Simulation summary

Calculations on the first intermediate in the aqueous cleavage of the Si-N bond of Si(OH)F2-NHSiH3 (a cluster model of silicon nitride) by HF with H3PO4 (3 further explicit waters, etchant at 1 mol/L, its parts already together, associative path; at this point: adduct) with B3LYP-D4/C-PCM yield a distance between the central Si and the leaving N of 1.755 Å. Calculations on the second intermediate in the aqueous cleavage of the Si-N bond of Si(CH3)2(NH2)-NHSiH3 (a cluster model of SiCN) by two HF (3 further explicit waters, etchant at 1 mol/L, its parts already together, associative path; at this point: adduct) with B3LYP-D4/C-PCM yield a distance between the central Si and the leaving N of 2.011 Å, a Si–F distance to the incoming group of 1.663 Å and an angle between the newly formed bond and the leaving-group bond of 84 deg.